surface reaction CHCCH_ads → CHC_ads + CH_ads over Cu(111)
functional: harmonic transition-state theory on r²SCAN+rVV10//rev-vdW-DF2
remark: the same calculation in rev-vdW-DF2 missed its lab check on barriers
log10 of the forward rate constant in s⁻¹ (200 °C): -5.1
log10 of the forward rate constant in s⁻¹ (300 °C): -1.9
log10 of the forward rate constant in s⁻¹ (400 °C): 0.4
log10 of the backward rate constant in s⁻¹ (300 °C, per site at unit coverages): 6.0

surface reaction CHNH_ads → CH_ads + NH_ads over Ru(0001)
functional: harmonic transition-state theory on RPBE//rev-vdW-DF2
log10 of the forward rate constant in s⁻¹ (200 °C): 4.0
log10 of the forward rate constant in s⁻¹ (300 °C): 5.6
log10 of the forward rate constant in s⁻¹ (400 °C): 6.8
log10 of the backward rate constant in s⁻¹ (300 °C, per site at unit coverages): -2.6

ring ligand detachment from adsorbed Ir(cyclo[CCHCHCHCH]) to form Ir* and cyclo[CCHCHCHCH]* on the mixed Al–Ir termination of IrAl(110)
functional: harmonic transition-state theory on rev-vdW-DF2
remark: this method missed its lab check on barriers
log10 of the forward rate constant in s⁻¹ (200 °C): -0.3
log10 of the forward rate constant in s⁻¹ (300 °C): 2.1
log10 of the forward rate constant in s⁻¹ (400 °C): 3.8
log10 of the backward rate constant in s⁻¹ (300 °C, per site at unit coverages): 11.9

the reaction CH2CHC* → CH2CC* + H* on Ir(211)
functional: harmonic transition-state theory on RPBE//rev-vdW-DF2
log10 of the forward rate constant in s⁻¹ (200 °C): 9.7
log10 of the forward rate constant in s⁻¹ (300 °C): 10.3
log10 of the forward rate constant in s⁻¹ (400 °C): 10.7
log10 of the backward rate constant in s⁻¹ (300 °C, per site at unit coverages): 5.9

CH$_2$C(C)CH$_2$(ads) → CH$_2$C(C)CH(ads) + H(ads) on Al-terminated RuAl(100)
functional: harmonic transition-state theory on r²SCAN+rVV10//rev-vdW-DF2
remark: the same calculation in rev-vdW-DF2 missed its lab check on barriers
log10 of the forward rate constant in s⁻¹ (200 °C): -5.7
log10 of the forward rate constant in s⁻¹ (300 °C): -2.4
log10 of the forward rate constant in s⁻¹ (400 °C): -0.1
log10 of the backward rate constant in s⁻¹ (300 °C, per site at unit coverages): 11.4

dissociation step Al(L)Cl* → Al(L)* + Cl* (L = N,N'-dimethylacetamidinate) on the Al/Sc-terminated Al$_3$Sc(111) slab, Me-amd: N,N'-dimethylacetamidinate
functional: harmonic transition-state theory on RPBE//rev-vdW-DF2
log10 of the forward rate constant in s⁻¹ (200 °C): 8.0
log10 of the forward rate constant in s⁻¹ (300 °C): 8.7
log10 of the forward rate constant in s⁻¹ (400 °C): 9.2
log10 of the backward rate constant in s⁻¹ (300 °C, per site at unit coverages): 13.1

bond scission in SiBrCH$_3$* giving CH$_3$* and SiBr* on C49-TiSi$_2$(021) terminated by Si atoms (lattice constants a < c < b)
functional: harmonic transition-state theory on r²SCAN+rVV10//rev-vdW-DF2
remark: the same calculation in rev-vdW-DF2 missed its lab check on barriers
log10 of the forward rate constant in s⁻¹ (200 °C): -0.9
log10 of the forward rate constant in s⁻¹ (300 °C): 1.5
log10 of the forward rate constant in s⁻¹ (400 °C): 3.2
log10 of the backward rate constant in s⁻¹ (300 °C, per site at unit coverages): -2.8

reaction SiC* → C* + Si* on Ni-terminated δ-Ni2Si(100) (axes b < a < c)
functional: harmonic transition-state theory on optB88-vdW//rev-vdW-DF2
remark: the same calculation in rev-vdW-DF2 missed its lab check on barriers; the surface itself rearranges
log10 of the forward rate constant in s⁻¹ (200 °C): 8.7
log10 of the forward rate constant in s⁻¹ (300 °C): 9.4
log10 of the forward rate constant in s⁻¹ (400 °C): 9.9
log10 of the backward rate constant in s⁻¹ (300 °C, per site at unit coverages): 9.5

reaction Mo((CH3)3CN)2(N(CH3)2)* → Mo((CH3)3CN)2* + N(CH3)2* on Si-terminated tetragonal MoSi2(112)
functional: harmonic transition-state theory on r²SCAN+rVV10//rev-vdW-DF2
remark: the same calculation in rev-vdW-DF2 missed its lab check on barriers; the barrier may be too low, as DFT didn't follow the whole path
log10 of the forward rate constant in s⁻¹ (200 °C): 8.6
log10 of the forward rate constant in s⁻¹ (300 °C): 9.5
log10 of the forward rate constant in s⁻¹ (400 °C): 10.1
log10 of the backward rate constant in s⁻¹ (300 °C, per site at unit coverages): 0.5

dissociation of adsorbed SiBrN(CH$_3$)$_2$ into adsorbed N(CH$_3$)$_2$ and SiBr on the Si-terminated Mo$_3$Si(110) surface
functional: harmonic transition-state theory on optB88-vdW//rev-vdW-DF2
remark: the same calculation in rev-vdW-DF2 missed its lab check on barriers
log10 of the forward rate constant in s⁻¹ (200 °C): 5.6
log10 of the forward rate constant in s⁻¹ (300 °C): 7.1
log10 of the forward rate constant in s⁻¹ (400 °C): 8.1
log10 of the backward rate constant in s⁻¹ (300 °C, per site at unit coverages): 9.6

the reaction Mo((CH3)3CN)2(CH3)Cl* → Mo((CH3)3CN)2Cl* + CH3* on Mo(110)
functional: harmonic transition-state theory on r²SCAN+rVV10//rev-vdW-DF2
remark: the same calculation in rev-vdW-DF2 missed its lab check on barriers; a ligand is bound by another atom than usual; further bonds break past the saddle
log10 of the forward rate constant in s⁻¹ (200 °C): 10.7
log10 of the forward rate constant in s⁻¹ (300 °C): 11.1
log10 of the forward rate constant in s⁻¹ (400 °C): 11.4

the reaction NH2* → NH* + H* on Mo/N-terminated β-Mo2N(001)
functional: harmonic transition-state theory on optB88-vdW//rev-vdW-DF2
remark: the same calculation in rev-vdW-DF2 missed its lab check on barriers
log10 of the forward rate constant in s⁻¹ (200 °C): 2.4
log10 of the forward rate constant in s⁻¹ (300 °C): 4.3
log10 of the forward rate constant in s⁻¹ (400 °C): 5.6
log10 of the backward rate constant in s⁻¹ (300 °C, per site at unit coverages): 0.6

the reaction CH3C(CH3)NCH* → CH3C(CH3)NC* + H* on Ni/Si-terminated NiSi(111)
functional: harmonic transition-state theory on RPBE//rev-vdW-DF2
log10 of the forward rate constant in s⁻¹ (200 °C): -3.3
log10 of the forward rate constant in s⁻¹ (300 °C): -0.6
log10 of the forward rate constant in s⁻¹ (400 °C): 1.4
log10 of the backward rate constant in s⁻¹ (300 °C, per site at unit coverages): 1.2

*SiHCl$_2$ → *SiCl$_2$ + *H over Rh(111)
functional: harmonic transition-state theory on r²SCAN+rVV10//rev-vdW-DF2
remark: the same calculation in rev-vdW-DF2 missed its lab check on barriers; the saddle is mainly another motion than the bond's breaking; the slab's lower magnetic state isn't used
log10 of the forward rate constant in s⁻¹ (200 °C): 11.0
log10 of the forward rate constant in s⁻¹ (300 °C): 11.3
log10 of the forward rate constant in s⁻¹ (400 °C): 11.6
log10 of the backward rate constant in s⁻¹ (300 °C, per site at unit coverages): 3.7

TiI4* + AlCl3* -> AlCl3I* + TiI3* on γ-TiAl(110) with Al termination
functional: harmonic transition-state theory on RPBE//rev-vdW-DF2
remark: may include the slab's own magnetism; an adsorbed state has a lower form, perhaps behind a barrier; DFT didn't follow the whole path
log10 of the forward rate constant in s⁻¹ (200 °C, per site at unit coverages): 7.9
log10 of the forward rate constant in s⁻¹ (300 °C, per site at unit coverages): 8.6
log10 of the forward rate constant in s⁻¹ (400 °C, per site at unit coverages): 9.1

dissociation of Al(CH$_3$CH(CH$_3$)O)I2* into Al(CH$_3$CH(CH$_3$)O)I* and I* on Al-terminated Al$_3$Ti(110)
functional: harmonic transition-state theory on r²SCAN+rVV10//rev-vdW-DF2
remark: the same calculation in rev-vdW-DF2 missed its lab check on barriers
log10 of the forward rate constant in s⁻¹ (200 °C): 10.9
log10 of the forward rate constant in s⁻¹ (300 °C): 11.1
log10 of the forward rate constant in s⁻¹ (400 °C): 11.3
log10 of the backward rate constant in s⁻¹ (300 °C, per site at unit coverages): 12.4
log10 of the reaction probability per collision from the gas (300 °C): 0.0

reaction cyclo[CH(SiH)CHCHCHCH]* → cyclo[CH(Si)CHCHCHCH]* + H* on Si-terminated TiSi(210) (axes b < c < a)
functional: harmonic transition-state theory on RPBE//rev-vdW-DF2
log10 of the forward rate constant in s⁻¹ (200 °C): 6.6
log10 of the forward rate constant in s⁻¹ (300 °C): 7.8
log10 of the forward rate constant in s⁻¹ (400 °C): 8.6
log10 of the backward rate constant in s⁻¹ (300 °C, per site at unit coverages): 9.9

the reaction SiFI2* → SiFI* + I* on Si-terminated TaSi2(10-12)
functional: harmonic transition-state theory on r²SCAN+rVV10//rev-vdW-DF2
remark: the same calculation in rev-vdW-DF2 missed its lab check on barriers
log10 of the forward rate constant in s⁻¹ (200 °C): 11.5
log10 of the forward rate constant in s⁻¹ (300 °C): 11.7
log10 of the forward rate constant in s⁻¹ (400 °C): 11.9

the reaction PtF6* → PtF5* + F* on Si-terminated PtSi(011) (axes b < a < c)
functional: harmonic transition-state theory on rev-vdW-DF2
remark: this method missed its lab check on barriers; it probably has a faster way to split; further bonds break past the saddle
log10 of the forward rate constant in s⁻¹ (200 °C): 12.8
log10 of the forward rate constant in s⁻¹ (300 °C): 12.8
log10 of the forward rate constant in s⁻¹ (400 °C): 12.9
log10 of the backward rate constant in s⁻¹ (300 °C, per site at unit coverages): -9.8
log10 of the reaction probability per collision from the gas (300 °C): 0.0

the reaction OSiO* → SiO* + O* on Ru/Si-terminated CsCl-type RuSi(110)
functional: harmonic transition-state theory on RPBE//rev-vdW-DF2
remark: the surface itself rearranges; a pose that displaces a surface atom is lower
log10 of the forward rate constant in s⁻¹ (200 °C): -1.0
log10 of the forward rate constant in s⁻¹ (300 °C): 1.4
log10 of the forward rate constant in s⁻¹ (400 °C): 3.2

reaction Co(Cp)* + H* → Co* + CpH* on Co(0001)
functional: harmonic transition-state theory on r²SCAN+rVV10//rev-vdW-DF2
remark: the same calculation in rev-vdW-DF2 missed its lab check on barriers; only an estimate, as no saddle converged
log10 of the forward rate constant in s⁻¹ (200 °C, per site at unit coverages): -2.5
log10 of the forward rate constant in s⁻¹ (300 °C, per site at unit coverages): 0.0
log10 of the forward rate constant in s⁻¹ (400 °C, per site at unit coverages): 1.8
log10 of the backward rate constant in s⁻¹ (300 °C, per site at unit coverages): 7.3

reaction TiF$_2$* + H* → TiF* + HF* on the N/Ti-terminated TiN(100) surface
functional: harmonic transition-state theory on rev-vdW-DF2
remark: this method missed its lab check on barriers; freeing the products takes more than this barrier; a reactant or product has no intact minimum
log10 of the forward rate constant in s⁻¹ (200 °C, per site at unit coverages): -13.3
log10 of the forward rate constant in s⁻¹ (300 °C, per site at unit coverages): -8.6
log10 of the forward rate constant in s⁻¹ (400 °C, per site at unit coverages): -5.4

SiBr$_3$N(CH$_3$)$_2$* → SiBr$_2$N(CH$_3$)$_2$* + Br* on the Si-terminated tetragonal WSi$_2$(112) surface
functional: harmonic transition-state theory on optB88-vdW//rev-vdW-DF2
remark: the same calculation in rev-vdW-DF2 missed its lab check on barriers
log10 of the forward rate constant in s⁻¹ (200 °C): 6.8
log10 of the forward rate constant in s⁻¹ (300 °C): 7.9
log10 of the forward rate constant in s⁻¹ (400 °C): 8.7
log10 of the backward rate constant in s⁻¹ (300 °C, per site at unit coverages): -5.7
log10 of the reaction probability per collision from the gas (300 °C): -1.8